Computed values

Ag2HgSiOTeSe2 in Cm by DFT-PBEsol => formation energy referenced to the Cm phases of Ag2HgSiOTe3 and Ag2HgSiOSe3 5.767 meV/atom